Simulation summary

Within r2SCAN meta-GGA, a LaRhP(110) slab [I4₁md] (5.8 Å slab) is found to have a ⟨dNN⟩ of 2.521 Å, a distance between the top and bottom atomic planes of the slab of 4.138 Å and a shortest interatomic contact of 2.282 Å.

Within r2SCAN meta-GGA, a VPt₄(101) slab [I4/m] (9.8 Å slab) is found to have a ⟨dNN⟩ of 2.615 Å, a distance between the top and bottom atomic planes of the slab of 8.933 Å and a shortest interatomic contact of 2.584 Å.

The (010) surface of NiCu2Sn4 [C2/m] (4.1 Å film) was studied in r2SCAN meta-GGA, where its ⟨dNN⟩ equals 2.538 Å, its distance between the top and bottom atomic planes of the slab equals 3.071 Å and its shortest interatomic contact equals 2.501 Å.

a Pt₂PdNi₃(112̄0) slab [P3m1] (6.7 Å slab) was studied in DFT (PBEsol), where its ⟨dNN⟩ equals 2.449 Å, its distance between the top and bottom atomic planes of the slab equals 5.305 Å and its shortest interatomic contact equals 2.324 Å.